Computed values

hybrid DFT (HSE06) gives a Hf–N defect pair (HfZr–NO) in baddeleyite (zirconia) (charge 0, spin 1/2, on the O site with 3 Zr at a mean 2.09 Å, about C1 symmetry, nucleus: O with 1 Hf at 2.04 Å and 2 Zr at 2.08 to 2.16 Å, 2.82 Å from the atom with the most spin) (remark: this charge is never the stable one) a ¹⁷O principal hyperfine coupling constant (smallest in magnitude) of -3.52 MHz, an intermediate-magnitude principal value of the ¹⁷O hyperfine tensor of -3.78 MHz, a largest-magnitude principal value of the ¹⁷O hyperfine tensor of -18.6 MHz and a core spin-polarisation contribution to A_iso(¹⁷O) of 4.00 MHz.
hybrid DFT (HSE06) predicts that Sn on Hf's site next to W on Hf's site in monoclinic HfO2 in P21/c (charge -1, spin 1/2, about C1 symmetry, nucleus: O with 2 Hf at 2.01 to 2.10 Å and 1 Sn at 2.06 Å, 4.61 Å from the atom with the most spin) (remark: this charge is never the stable one; may be spin-contaminated) has a ¹⁷O principal hyperfine coupling constant (smallest in magnitude) of 44.3 MHz, an intermediate-magnitude principal value of the ¹⁷O hyperfine tensor of 45.0 MHz, a largest-magnitude principal value of the ¹⁷O hyperfine tensor of 69.6 MHz and a core spin-polarisation contribution to A_iso(¹⁷O) of -5.81 MHz.
hybrid DFT (HSE06) gives a vacancy–vacancy defect pair (VO–VO) in theta-alumina (charge +1, spin 1/2, on the O site with 3 Al at a mean 1.83 Å and the O site with 3 Al at a mean 1.79 Å, about C1 symmetry, nucleus: O with 3 Al at 1.76 to 1.88 Å, 1.78 Å from the atom with the most spin) (remark: this charge is never the stable one) a ¹⁷O principal hyperfine coupling constant (smallest in magnitude) of -8.02 MHz, an intermediate-magnitude principal value of the ¹⁷O hyperfine tensor of -8.27 MHz, a largest-magnitude principal value of the ¹⁷O hyperfine tensor of -20.7 MHz and a core spin-polarisation contribution to A_iso(¹⁷O) of 3.03 MHz.
hybrid DFT (HSE06) gives a C–Sc defect pair (CO–ScHf) in HZO in Pc, monoclinic (polar orthorhombic phase, Hf and Zr in alternate (001) planes, charge 0, spin 1/2, on the O site with 2 Hf and 1 Zr at a mean 2.11 Å, about C1 symmetry, nucleus: O with 2 Hf at 2.10 to 2.22 Å and 2 Zr at 2.12 to 2.34 Å, 4.64 Å from the atom with the most spin) (remark: this charge is never the stable one) a ¹⁷O principal hyperfine coupling constant (smallest in magnitude) of -4.89 MHz, an intermediate-magnitude principal value of the ¹⁷O hyperfine tensor of -4.91 MHz, a largest-magnitude principal value of the ¹⁷O hyperfine tensor of -9.00 MHz and a core spin-polarisation contribution to A_iso(¹⁷O) of 1.00 MHz.